First-principles data

## Sr2AlAsO6 (Fm-3m)
r²SCAN results
volume per atom: 10.7 Å^3/atom

## Zn6S5Te (Cm)
PBEsol results
volume per atom: 20.5 Å^3/atom

## Na2PbCdCl6 (R3), uniaxially strained by +1% along [1-100]
SevenNet-l3i5 (machine-learned potential) results
volume per atom: 27.9 Å^3/atom

## Co2NiCu3Sn6 (R-3)
HSE06 results
volume per atom: 17.7 Å^3/atom

## ZrSn5O3 (P31m)
r²SCAN results
volume per atom: 22.9 Å^3/atom

## MgZrN2 (R-3m)
PBEsol results
volume per atom: 11.3 Å^3/atom

## In2AlGaS4 (P1)
r²SCAN results
volume per atom: 24.0 Å^3/atom

## K4Na3AgO4 (I-42m)
r²SCAN results
volume per atom: 16.5 Å^3/atom

## MgY2F8 (C2/m)
SCAN+rVV10 results
volume per atom: 12.7 Å^3/atom

## ZrWSi (Fmmm)
r2SCAN+SOC results
volume per atom: 16.3 Å^3/atom

## Ca4BiTe2Br (I4/mmm), under an applied pressure of 2 GPa
r²SCAN results
volume per atom: 30.7 Å^3/atom

## SnSc4Te7 (P-3m1)
r2SCAN+rVV10 results
volume per atom: 30.4 Å^3/atom